Computed values

With r²SCAN+rVV10, we obtain for wurtzite-structure GaN containing 25 at.% zinc and 8.33 at.% molybdenum relative to total cations (stress-free, single Ga₃₂Zn₁₂Mo₄N₄₈ special quasirandom structure, collective polarization reversal through the hexagonal-BN-like intermediate) (remark: not checked against measurements; an electronic state is unsure; a structure has almost no gap, so the k-mesh may be too coarse; a structure wasn't relaxed in its final electronic state) a switching barrier of 327.9 meV per formula unit and an energy of the reversed state relative to the start, with the dopants left in place of 16.2 meV per formula unit. With HSE06, we obtain for an O vacancy with added H near the interface of orthorhombic Hf0.5Zr0.5O2(100) on amorphous SiO2 (1.8 Å into the orthorhombic Hf0.5Zr0.5O2 from interface 2) (remark: one site in one model; this method missed its lab check) an isotropic Zr-91 hyperfine coupling of the atom with the most spin (charge state 0) of 90.1 MHz. Calculations on the reaction WF6 → WF5* + F* (dissociative adsorption) on bare monoclinic HfO2(-111) (1.31 nm² cell) with ωB97M-V//r²SCAN+rVV10 (remark: r2SCAN+rVV10 missed its lab check on barriers) yield an activation barrier (from the adsorbed state) of 0.28 eV, a transition-state energy (relative to the separated reactants) of -2.50 eV and a reverse barrier of 0.31 eV. Calculations on an interstitial N atom (Nᵢ) in rhombohedral barium metatitanate [R3m, #160] with r²SCAN (remark: the spin is unsure; a lower state may be missing) yield a local moment on the N atom (charge 0, in its PAW sphere) of 0.46 μB. With HSE06, we obtain for H interstitial near the interfaces of HfO₂ on SiO₂ on Si(110) (0.6 Å deep in the Si from interface 1, upper Si(110) surface facing SiO₂, bonds to 1 Si at charge +1 vs. 1 Si at charge -1) (remark: one site in one model; its depth differs with its charge; this method missed its lab check) an effective correlation energy U (charge 0) of -0.73 eV. With r²SCAN+rVV10, we obtain for a surface Si atom (bonded to 2 Si and 3 Ti, and to O of the adsorbate; 0.1 Å below the adsorbate-free surface's top heavy atom) beside reacted W(CO)6 (split into C6O5W (on Si and Ti) and O (on Si and Ti)) on clean (001)-oriented C54 TiSi₂ surface (adsorbed at a surface density of 0.64 × 10¹⁴ per cm²) (remark: the thin slab distorts; the surface is metastable, as it has a lower form; other products may be lower) a shortest bond length Si-Si of 2.43 Å, a longest bond length Si-Si of 2.56 Å, a shortest bond length Si-Ti of 2.63 Å, a longest bond length Si-Ti of 2.78 Å and a bond length Si-O (to the adsorbate) of 1.78 Å. With r²SCAN, we obtain for an In atom (bonded to 6 O; 2.53 Å from the defect) at interstitial H (charge -1; as a hydroxyl; nearest metals Ga at 2.4 Å, In at 2.5 Å, In at 2.8 Å, In at 3.0 Å and In at 3.6 Å) in amorphous 3:2:1 indium-gallium-zinc oxide (remark: not checked against measurements; a learned potential made the glass; it may ionize in a larger cell; metals trap two of the electrons, and in HSE06 such forms are almost never as stable as charge +1; without the cell's charged background, about 0.2 eV higher per unit of positive charge; with the core hole its sign may differ) an initial-state In 1s binding-energy shift (relative to its element's mean in the defect-free film) of 0.23 eV and an initial-state In 1s binding-energy shift (relative to the same atom without the defect) of 0.20 eV. Calculations on a substitutional S impurity at the O site (S_O) in α-aluminum(III) oxide with r²SCAN with HSE06 band edges (remark: an unsure finite-size correction; the host's gap may be too narrow) yield a transition level above valence band (+5/+4) of 1.24 eV, a transition level below conduction band (+5/+4) of 6.87 eV, a transition level above valence band (+4/0) of 2.03 eV and a transition level below conduction band (+4/0) of 6.08 eV. With r²SCAN, we obtain for an O atom (bonded to 2 Ga and 1 Zn; 3.50 Å from the defect) at an O vacancy with one H 3.5 Å away (charge -1; as H on metal; the missing O was bonded to 2 Ga and 1 Zn; the metals nearest to the vacant site are Ga at 1.3 Å, Ga at 1.8 Å, Zn at 2.1 Å, Ga at 3.2 Å and Ga at 3.5 Å) in amorphous Ga-Zn oxide (Ga:Zn = 2:1) (remark: such values missed their lab check; a learned potential made the glass; metals trap two of the electrons) a quadrupole coupling C_Q of ¹⁷O of 3.04 MHz and a field-gradient asymmetry η of 0.44. With optB88-vdW//rev-vdW-DF2, we obtain for the surface reaction SiHBr₂(a) → SiHBr(a) + Br(a) on the Si termination of hexagonal MoSi₂(10-11) (remark: the same calculation in rev-vdW-DF2 missed its lab check; the surface itself rearranges; a bond is so stretched that an adsorbate may be little more than its pieces; the path may not begin at the reactant's pose) an activation barrier from the adsorbed reactant of 0.24 eV. Calculations on H_i near the interface of Al₀.₂₅Ga₀.₇₅As grown pseudomorphically on GaAs(001) (z = 5.7 Å into GaAs from interface 1, at charge +1 1 As and 1 Ga neighbours, at charge -1 1 Ga neighbours) with TASK (remark: one site in one model; a metastable level in HSE06; its depth differs with its charge; the same calculation in HSE06 missed its lab check) yield a transition level above valence band of GaAs (0/-1) of 0.34 eV. Calculations on an O vacancy with added S (charge +6; 1.1 Å into the amorphous In3GaZn2O8 from the interface; nearest its centre are S at 0.0 Å, O at 1.5 Å and O at 1.5 Å) in a stack of amorphous Al₂O₃ on an amorphous In₃GaZn₂O₈ substrate with PBEsol on HSE06 geometries (remark: atoms' shifts narrowly missed their lab check; one small model of the interface; includes a wider rearrangement of the stack; an unsure alignment; atoms move off their sites; the passivant doesn't stay bonded at the defect) yield an initial-state O 1s binding-energy shift caused by the defect (one atom 3.7 Å from the defect's centre, the lower in value of 2 sorts there) of 1.26 eV, an initial-state O 1s binding-energy shift caused by the defect (one atom 3.7 Å from the defect's centre, the higher in value of 2 sorts there) of 1.35 eV and an initial-state In 3d binding-energy shift caused by the defect (one atom 3.7 Å from the defect's centre) of 1.88 eV. With r²SCAN, we obtain for N on Ge's site next to S on Ge's site in diamond-cubic Ge [Fd-3m] (in its lowest form at each charge) a lowest principal value of the elastic dipole (positive if it expands the crystal) (charge +1, Fermi level at the valence band top) of -15.4 eV, a middle principal value of the elastic dipole (positive if it expands the crystal) (charge +1, Fermi level at the valence band top) of -15.4 eV and a highest principal value of the elastic dipole (positive if it expands the crystal) (charge +1, Fermi level at the valence band top) of 6.8 eV. With r²SCAN, we obtain for one Cl atom replacing one O atom in amorphous In-Ga-Zn oxide (In:Ga:Zn atomic ratio 4:2:3) (original local environment of the O site: 1 Ga at 1.82 Å, 2 Zn at 1.97 and 2.02 Å, 1 In at 2.26 Å) (remark: a learned potential made the glass; not checked against measurements; one site in one model; includes a lasting rearrangement of the glass) a reaction energy of filling the O vacancy (negative if favourable) (from ½Cl2, charge +2 when empty and +1 when filled, Fermi level at the conduction band minimum) of -1.44 eV. Calculations on the removal of one surface atom as CF(g) on diamond(111), with one H on each top C atom, after replacing 9.1 H per nm² by F (periodic surface cell, 0.88 nm² in area) with HSE06//r²SCAN+rVV10 (remark: not checked against measurements; an upper bound) yield a removal energy (at the easiest site found, with any ligands taken from the surface) of 9.78 eV. Calculations on a near-interface Si vacancy at SiO₂ on Si(001) (model 2) (located in Si, interface 1 at a distance of 2.7 Å) with HSE06 (remark: one site in one model; one charge is only metastable; includes a wider rearrangement of the stack; this method missed its lab check) yield a transition level above valence band of Si (-1/-2) of 1.17 eV.